First-principles data

HSE06 hybrid DFT run on Sn2NBr in C2/c finished: calculated band gap Eg = 0.75 eV
r²SCAN+rVV10 run on RaAc2Te3S3 in Pmmn finished: width of the photon-energy interval showing hyperbolic behaviour = 2.20 eV
GGA-PBE run on LaTh3C3N in Pm-3m finished: formation energy = -0.47 eV per atom
r²SCAN+rVV10 run on rubidium hexachloroplumbate (Rb2PbCl6) in Fm-3m finished: calculated density = 3.77 g/cm^3, formation energy ΔEcp relative to the most competing phases = -48 meV atom⁻¹, cohesion energy = 3.04 eV per atom
r2SCAN meta-GGA run on La5Ru3Al2 in I213 finished: calculated band gap Eg = 0.00 eV
r²SCAN+rVV10 run on Li2GeSeS2 in Cmc21 finished: average volume per atom = 21.2 A^3/atom
r2SCAN meta-GGA run on Gd3Co7Ni2B6 in Cmmm (remark: the magnetic order is undecided) finished: max. atomic moment = 7.10 μB, magnetic polarization J = 1.18 T, magnitude of the spin polarization at the Fermi level = 5 %
Boltzmann equation in r²SCAN run on SrPbGeS4 in Ama2, temperature: 300 finished: Tr(κL)/3 at room temperature from DFT (r2SCAN) and the Boltzmann transport equation = 0.42 W/(m K)
the Bethe-Salpeter equation (on r²SCAN's bands, from G0W0's gap) run on NaMgBeF5 in C2/c, gap: G0W0 finished: calculated excitation energy of the lowest bright exciton (using the G0W0 quasiparticle gap) = 11.04 eV
r2SCAN meta-GGA run on TiGe2O6 in P-31m finished: average volume per atom = 9.6 A^3/atom
HSE06 hybrid DFT run on YP3 in R-3m finished: calculated band gap Eg = 0.27 eV
a calculation of effective masses (r²SCAN on HSE06's structure, without spin-orbit coupling) run on ordered Mg0.75Zn0.25O in I4/mmm finished: average effective mass of holes with the r²SCAN functional = 0.86 m0, DOS effective mass of electrons mde = 0.34 m0, effective electron mass mn* in the direction of lowest mass = 0.33 m0, maximum directional electron effective mass = 0.36 m0, splitting between the lowest and next conduction bands at the conduction band minimum = 4.75 eV, hole DOS mass = 3.21 m0